Simulation summary

| Formula | Space group | Functional | Remark | Formation energy from the elements [eV/atom] | measured |
|---|---|---|---|---|---|
| Ta2WTe6 | C2/m | PET-MAD-S 1.6 (machine-learned potential) | doubtful: it includes the strain energy of another functional's geometry | -0.29 | - |
| Ba3In2Bi2Sb2 | Cm | r²SCAN | - | -0.87 | - |
| beta-plumbous oxide | Pbcm | WC | doubtful: it includes the strain energy of another functional's geometry | -1.11 | formation enthalpy -217.3 kJ/mol (massicot, 298 K) |
| InAl2NAs2 | Cm | PET-MAD-S 1.6 (machine-learned potential) | - | -0.52 | - |